Computed values

the Be + Au system (two neutral atoms in free space) (energies in the center-of-mass system, collision at zero impact parameter, lowest state found) was studied in scalar-relativistic r2SCAN (remark: not checked against measurements), where its classical turning point at 1 eV equals 1.504 angstrom, its classical turning point at 3 eV equals 1.425 angstrom, its classical turning point at 10 eV equals 1.262 angstrom, its classical turning point at 30 eV equals 1.058 angstrom, its classical turning point at 100 eV equals 0.816 angstrom and its classical turning point at 300 eV equals 0.596 angstrom.
the Al + Te system (two neutral atoms in free space) (energies in the center-of-mass system, collision at zero impact parameter, lowest state found) was studied in scalar-relativistic CCSD(T) (remark: not checked against measurements; less sure, as one determinant describes the pair poorly), where its classical turning point at 1000 eV equals 0.545 angstrom.
the O + Mn system (two neutral atoms in free space) (energies in the center-of-mass system, collision at zero impact parameter, lowest state found) was studied in scalar-relativistic r2SCAN (remark: not checked against measurements), where its classical turning point at 1000 eV equals 0.3721 angstrom and its classical turning point at 3000 eV equals 0.2309 angstrom.
Within scalar-relativistic LDA, the O + In system (two neutral atoms in free space) (energies in the center-of-mass system, collision at zero impact parameter, lowest state found) (remark: not checked against measurements) is found to have a classical turning point at 1 eV of 1.431 angstrom, a classical turning point at 3 eV of 1.386 angstrom, a classical turning point at 10 eV of 1.280 angstrom, a classical turning point at 30 eV of 1.120 angstrom, a classical turning point at 100 eV of 0.885 angstrom and a classical turning point at 300 eV of 0.668 angstrom.
the Sc + Te system (two neutral atoms in free space) (energies in the center-of-mass system, collision at zero impact parameter, lowest state found) was studied in scalar-relativistic LDA (remark: not checked against measurements), where its classical turning point at 1 eV equals 1.867 angstrom, its classical turning point at 3 eV equals 1.805 angstrom, its classical turning point at 10 eV equals 1.655 angstrom, its classical turning point at 30 eV equals 1.430 angstrom, its classical turning point at 100 eV equals 1.136 angstrom and its classical turning point at 300 eV equals 0.859 angstrom.
Within scalar-relativistic CCSD(T), the Br + Ru system (two neutral atoms in free space) (energies in the center-of-mass system, collision at zero impact parameter, lowest state found) (remark: not checked against measurements) is found to have a classical turning point at 1000 eV of 0.639 angstrom and a classical turning point at 3000 eV of 0.4604 angstrom.
the Nb + Sn system (two neutral atoms in free space) (energies in the center-of-mass system, collision at zero impact parameter, lowest state found) was studied in scalar-relativistic CCSD(T) (remark: not checked against measurements), where its classical turning point at 1 eV equals 2.045 angstrom, its classical turning point at 3 eV equals 1.944 angstrom, its classical turning point at 10 eV equals 1.754 angstrom, its classical turning point at 30 eV equals 1.509 angstrom and its classical turning point at 100 eV equals 1.213 angstrom.
Within scalar-relativistic Hartree-Fock, the Sr + Xe system (two neutral atoms in free space) (energies in the center-of-mass system, collision at zero impact parameter, lowest state found) (remark: not checked against measurements) is found to have a classical turning point at 1000 eV of 0.707 angstrom and a classical turning point at 3000 eV of 0.4973 angstrom.
Within scalar-relativistic CCSD(T), the H + W system (two neutral atoms in free space) (energies in the center-of-mass system, collision at zero impact parameter, lowest state found) (remark: not checked against measurements) is found to have a classical turning point at 300 eV of 0.368 angstrom, a classical turning point at 1000 eV of 0.2221 angstrom and a classical turning point at 3000 eV of 0.1287 angstrom.
the As + Lu system (two neutral atoms in free space) (energies in the center-of-mass system, collision at zero impact parameter, lowest state found) was studied in scalar-relativistic r2SCAN (remark: not checked against measurements), where its classical turning point at 1000 eV equals 0.664 angstrom and its classical turning point at 3000 eV equals 0.4879 angstrom.
an isolated pair of neutral Zn and Cd atoms (lowest electronic state found, head-on collision, by centre-of-mass energy) was studied in scalar-relativistic LDA (remark: not checked against measurements), where its classical turning point at 1000 eV equals 0.623 angstrom and its classical turning point at 3000 eV equals 0.4507 angstrom.
Within scalar-relativistic MP2, the Sc + Re system (two neutral atoms in free space) (energies in the center-of-mass system, collision at zero impact parameter, lowest state found) (remark: not checked against measurements; lacks spin-orbit coupling, which matters here; far from CCSD(T), as second order isn't enough) is found to have a classical turning point at 3 eV of 1.546 angstrom, a classical turning point at 10 eV of 1.430 angstrom and a classical turning point at 30 eV of 1.269 angstrom.
the Mg + Mn system (two neutral atoms in free space) (energies in the center-of-mass system, collision at zero impact parameter, lowest state found) was studied in scalar-relativistic MP2 (remark: not checked against measurements; less sure, as one determinant describes the pair poorly), where its classical turning point at 1 eV equals 2.483 angstrom, its classical turning point at 3 eV equals 1.979 angstrom, its classical turning point at 10 eV equals 1.508 angstrom, its classical turning point at 30 eV equals 1.170 angstrom and its classical turning point at 100 eV equals 0.890 angstrom.
the As + La system (two neutral atoms in free space) (energies in the center-of-mass system, collision at zero impact parameter, lowest state found) was studied in scalar-relativistic MP2 (remark: not checked against measurements), where its classical turning point at 1000 eV equals 0.677 angstrom and its classical turning point at 3000 eV equals 0.4766 angstrom.
an isolated pair of neutral C and Hf atoms (lowest electronic state found, head-on collision, by centre-of-mass energy) was studied in scalar-relativistic ωB97M-V (remark: not checked against measurements), where its classical turning point at 300 eV equals 0.635 angstrom, its classical turning point at 1000 eV equals 0.4352 angstrom and its classical turning point at 3000 eV equals 0.2889 angstrom.
an isolated pair of neutral Cl and Ru atoms (lowest electronic state found, head-on collision, by centre-of-mass energy) was studied in scalar-relativistic LDA (remark: not checked against measurements), where its classical turning point at 1000 eV equals 0.552 angstrom and its classical turning point at 3000 eV equals 0.3785 angstrom.
the N + Zr system (two neutral atoms in free space) (energies in the center-of-mass system, collision at zero impact parameter, lowest state found) was studied in scalar-relativistic r2SCAN (remark: not checked against measurements), where its classical turning point at 300 eV equals 0.626 angstrom, its classical turning point at 1000 eV equals 0.4156 angstrom and its classical turning point at 3000 eV equals 0.2682 angstrom.
a system of two uncharged Au atoms in free space (energies in the center-of-mass system, collision at zero impact parameter, lowest state found) was studied in scalar-relativistic ωB97M-V (remark: not checked against measurements), where its classical turning point at 1 eV equals 2.039 angstrom, its classical turning point at 3 eV equals 1.950 angstrom, its classical turning point at 10 eV equals 1.780 angstrom, its classical turning point at 30 eV equals 1.565 angstrom, its classical turning point at 100 eV equals 1.295 angstrom and its classical turning point at 300 eV equals 1.041 angstrom.
the P + Hf system (two neutral atoms in free space) (energies in the center-of-mass system, collision at zero impact parameter, lowest state found) was studied in scalar-relativistic CCSD(T) (remark: not checked against measurements), where its classical turning point at 1000 eV equals 0.568 angstrom.
the H + Mg system (two neutral atoms in free space) (energies in the center-of-mass system, collision at zero impact parameter, lowest state found) was studied in scalar-relativistic LDA (remark: not checked against measurements), where its classical turning point at 1000 eV equals 0.0998 angstrom.
the N + S system (two neutral atoms in free space) (energies in the center-of-mass system, collision at zero impact parameter, lowest state found) was studied in scalar-relativistic CCSD(T) (remark: not checked against measurements), where its classical turning point at 1 eV equals 1.173 angstrom, its classical turning point at 3 eV equals 1.137 angstrom, its classical turning point at 10 eV equals 1.052 angstrom, its classical turning point at 30 eV equals 0.923 angstrom, its classical turning point at 100 eV equals 0.732 angstrom and its classical turning point at 300 eV equals 0.506 angstrom.
the Cs + Bi system (two neutral atoms in free space) (energies in the center-of-mass system, collision at zero impact parameter, lowest state found) was studied in scalar-relativistic PBE0 (remark: not checked against measurements), where its classical turning point at 300 eV equals 1.071 angstrom, its classical turning point at 1000 eV equals 0.798 angstrom and its classical turning point at 3000 eV equals 0.584 angstrom.
Within scalar-relativistic CCSD(T), the N + In system (two neutral atoms in free space) (energies in the center-of-mass system, collision at zero impact parameter, lowest state found) (remark: not checked against measurements) is found to have a classical turning point at 1000 eV of 0.4444 angstrom and a classical turning point at 3000 eV of 0.2853 angstrom.
the Na + Mn system (two neutral atoms in free space) (energies in the center-of-mass system, collision at zero impact parameter, lowest state found) was studied in scalar-relativistic CCSD(T) (remark: not checked against measurements; less sure, as one determinant describes the pair poorly), where its classical turning point at 3 eV equals 1.901 angstrom.
the Co + Ge system (two neutral atoms in free space) (energies in the center-of-mass system, collision at zero impact parameter, lowest state found) was studied in scalar-relativistic r2SCAN (remark: not checked against measurements; r2SCAN's free Co atom has a configuration that isn't the lowest in CCSD(T)), where its classical turning point at 1 eV equals 1.653 angstrom, its classical turning point at 3 eV equals 1.579 angstrom, its classical turning point at 10 eV equals 1.424 angstrom, its classical turning point at 30 eV equals 1.225 angstrom and its classical turning point at 100 eV equals 0.990 angstrom.
Within scalar-relativistic r2SCAN, the Ne + Os system (two neutral atoms in free space) (energies in the center-of-mass system, collision at zero impact parameter, lowest state found) (remark: not checked against measurements) is found to have a classical turning point at 300 eV of 0.725 angstrom, a classical turning point at 1000 eV of 0.517 angstrom and a classical turning point at 3000 eV of 0.3542 angstrom.
the Br + Ba system (two neutral atoms in free space) (energies in the center-of-mass system, collision at zero impact parameter, lowest state found) was studied in scalar-relativistic PBE0 (remark: not checked against measurements), where its classical turning point at 1 eV equals 2.082 angstrom, its classical turning point at 3 eV equals 2.002 angstrom, its classical turning point at 10 eV equals 1.821 angstrom, its classical turning point at 30 eV equals 1.569 angstrom, its classical turning point at 100 eV equals 1.242 angstrom and its classical turning point at 300 eV equals 0.949 angstrom.
the Sc + Co system (two neutral atoms in free space) (energies in the center-of-mass system, collision at zero impact parameter, lowest state found) was studied in scalar-relativistic MP2 (remark: not checked against measurements; far from CCSD(T), as second order isn't enough), where its classical turning point at 1 eV equals 1.301 angstrom, its classical turning point at 3 eV equals 1.274 angstrom, its classical turning point at 10 eV equals 1.202 angstrom and its classical turning point at 30 eV equals 1.078 angstrom.
Within scalar-relativistic PBE0, the Cl + Sr system (two neutral atoms in free space) (energies in the center-of-mass system, collision at zero impact parameter, lowest state found) (remark: not checked against measurements) is found to have a classical turning point at 1 eV of 1.871 angstrom, a classical turning point at 3 eV of 1.796 angstrom, a classical turning point at 10 eV of 1.625 angstrom, a classical turning point at 30 eV of 1.378 angstrom, a classical turning point at 100 eV of 1.063 angstrom and a classical turning point at 300 eV of 0.793 angstrom.
Within scalar-relativistic CCSD(T), an isolated pair of neutral B and Xe atoms (lowest electronic state found, head-on collision, by centre-of-mass energy) (remark: not checked against measurements) is found to have a classical turning point at 1 eV of 2.195 angstrom, a classical turning point at 3 eV of 1.841 angstrom, a classical turning point at 10 eV of 1.500 angstrom, a classical turning point at 30 eV of 1.215 angstrom, a classical turning point at 100 eV of 0.898 angstrom and a classical turning point at 1000 eV of 0.4145 angstrom.
Within scalar-relativistic CCSD(T), an isolated pair of neutral Co and Pt atoms (lowest electronic state found, head-on collision, by centre-of-mass energy) (remark: not checked against measurements; lacks spin-orbit coupling, which matters here) is found to have a classical turning point at 30 eV of 1.325 angstrom and a classical turning point at 100 eV of 1.081 angstrom.
Within scalar-relativistic ωB97M-V, the Li + Pd system (two neutral atoms in free space) (energies in the center-of-mass system, collision at zero impact parameter, lowest state found) (remark: not checked against measurements) is found to have a classical turning point at 1 eV of 1.547 angstrom, a classical turning point at 3 eV of 1.399 angstrom, a classical turning point at 10 eV of 1.171 angstrom, a classical turning point at 30 eV of 0.949 angstrom, a classical turning point at 100 eV of 0.705 angstrom and a classical turning point at 300 eV of 0.500 angstrom.